Simulation summary

GdB2O4(OH) (P21/c) / DFT-r2SCAN / average volume per atom: 12.0 Å3/atom